{"formula": "zinc-blende SZn", "case": "zinc-site gold (Au_Zn), 6.25% Au", "experiment": "undoped SZn (sphalerite, F-43m): band gap = 3.6 eV", "xc": "r2SCAN", "calculated largest spacing between adjacent energy levels near the Fermi level [eV]": 2.205, "calculated energy gap between occupied and unoccupied states [eV]": 0.000}
{"formula": "tetragonal AgBr₄Cs₂Li", "sg": "P4mm", "xc": "M11", "median ħω of optical transitions [eV]": 15.20}
{"formula": "rhombohedral Bi₃InO₆", "sg": "R-3", "xc": "HSE06", "calculated largest spacing between adjacent energy levels near the Fermi level [eV]": 3.503, "calculated energy gap between occupied and unoccupied states [eV]": 3.503}
{"formula": "PtTeSe4", "sg": "P-1", "case": "sheet, 3 layers", "xc": "LDA", "ionization energy [eV]": 5.3}